Task: estimate the r2SCAN result for Ca3Ti2O7 (Cmc21).
Answer: electron mass (along c) 0.56 m_e and electron mass (along b) 0.72 m_e